DFT results

Formula & System & Functional & Radial distance R of the 4 nearest Si atoms from Ti [Å] & Ti–Si bond-stretching force constant (4 nearest Si neighbours) [eV/Å²] \\
\hline
c-Si & titanium at a substitutional site (Ti_Si), neutral & r2SCAN meta-GGA & 2.50 & 7.9 \\